Simulation summary

Compound  Space group  System  Method  Remark  Result  expt.
ordered HgSn0.5Ge0.5As2  I-4, no. 82  -  r2SCAN  -  lowest q = 0 optical phonon frequency ν_opt (minus sign if imaginary) 22.34 cm-1  -
Ruddlesden-Popper MnSr2O4  -  (100) plane strained biaxially by +1.2%  r2SCAN  not the ground state  lowest q = 0 optical phonon frequency ν_opt (minus sign if imaginary) 77.02 cm-1  -
InBa2O3Br  P4/nmm, no. 129  (001) plane strained biaxially by -2%  r2SCAN  -  lowest q = 0 optical phonon frequency ν_opt (minus sign if imaginary) 37.74 cm-1; average electronic part of the relative permittivity 3.936; n∞ (orientational average) 1.984; optical birefringence (extraordinary minus ordinary) -0.012  -
Mg3VO4  P2/c  -  PBEsol  -  lowest q = 0 optical phonon frequency ν_opt (minus sign if imaginary) 126.3 cm-1  -
Al3Ga2As5  Imm2  -  r2SCAN  -  lowest q = 0 optical phonon frequency ν_opt (minus sign if imaginary) 68.25 cm-1  -
Zn2GeTe4  I-42m, no. 121  -  MACE-MPA-0 (machine-learned potential)  -  lowest q = 0 optical phonon frequency ν_opt (minus sign if imaginary) 50.44 cm-1  -
GeSi5  P3m1  at 1 GPa  PBEsol  -  lowest q = 0 optical phonon frequency ν_opt (minus sign if imaginary) 82.87 cm-1; Tr(κL)/3 at 300 K 59.83 W/m-K; phonon thermal conductivity perpendicular to the c-axis at 300 K 66.44 W/m-K; κph ∥ c at 300 K 46.59 W/m-K; κl,avg (300 K, no isotope scattering) 66.36 W/m-K  -
SnPb2STe2  P3m1, no. 156  (0001) plane strained biaxially by -0.8%  PBEsol  -  lowest q = 0 optical phonon frequency ν_opt (minus sign if imaginary) 41.25 cm-1  -
B19 MoRh  Pmma  +1.2% uniaxial strain along [010]  HSE06  -  lowest q = 0 optical phonon frequency ν_opt (minus sign if imaginary) -91.21 cm-1  -
Mo2Rh  Fd-3m  -  PBEsol  -  lowest q = 0 optical phonon frequency ν_opt (minus sign if imaginary) 74.97 cm-1  -
W3Nb  Ama2  -  PBEsol  -  lowest q = 0 optical phonon frequency ν_opt (minus sign if imaginary) 101.8 cm-1; electron-phonon coupling strength λ 0.500; electron mean free path λ (300 K) 4.492 nm  -
Cs2SF4Cl2  I4/m, no. 87  -  PBEsol  -  lowest q = 0 optical phonon frequency ν_opt (minus sign if imaginary) 11.52 cm-1; average electronic part of the relative permittivity 2.526; n∞ (orientational average) 1.589; optical birefringence (extraordinary minus ordinary) 0.192  -
cadmium silicon phosphide chalcopyrite  -  (100) plane strained biaxially by +2%  PBEsol  -  lowest q = 0 optical phonon frequency ν_opt (minus sign if imaginary) 65.89 cm-1; average electronic part of the relative permittivity 11.23; n∞ (orientational average) 3.351  unstrained CdSiP2 (I-42d): refractive index = 3.379 (at 632.8 nm, along c, 300 K)
PdIn  Pm-3m  +1.5% uniaxial strain along [111]  MACE-MPA-0 (machine-learned potential)  -  lowest q = 0 optical phonon frequency ν_opt (minus sign if imaginary) 120.0 cm-1  -
ZnCoTi  Cmcm, no. 63  -  r2SCAN  -  lowest q = 0 optical phonon frequency ν_opt (minus sign if imaginary) 110.2 cm-1  -
ZnNiBaH6  P-6m2, no. 187  -  PBEsol  -  lowest q = 0 optical phonon frequency ν_opt (minus sign if imaginary) 106.9 cm-1  -
2H-cuprous aluminate  -  -  MACE-MPA-0 (machine-learned potential)  -  lowest q = 0 optical phonon frequency ν_opt (minus sign if imaginary) 74.26 cm-1  -
HfSSe  P3m1, no. 156  P = 1.5 GPa  HSE06+D3(BJ)  -  lowest q = 0 optical phonon frequency ν_opt (minus sign if imaginary) 28.19 cm-1  -
zinc telluride  I4/m, no. 87  -  PBEsol  -  lowest q = 0 optical phonon frequency ν_opt (minus sign if imaginary) 32.17 cm-1  -
PbBrI  R-3m, no. 166  (0001) plane strained biaxially by -2%  HSE06+D3  -  lowest q = 0 optical phonon frequency ν_opt (minus sign if imaginary) 11.01 cm-1  -
sulfur  Cmme, no. 67  P = 4 GPa  rev-vdW-DF2  -  lowest q = 0 optical phonon frequency ν_opt (minus sign if imaginary) 111.1 cm-1  -
ordered In0.2Ga0.4Al0.4N  R3m, no. 160  -  PBEsol  -  lowest q = 0 optical phonon frequency ν_opt (minus sign if imaginary) 68.32 cm-1  -
Ba2LuPO6  Fm-3m  -  PBEsol  -  lowest q = 0 optical phonon frequency ν_opt (minus sign if imaginary) 136.2 cm-1  -
MoCs2Cl5  P4/mmm, no. 123  -  PBEsol  not the ground state  lowest q = 0 optical phonon frequency ν_opt (minus sign if imaginary) -67.11 cm-1  -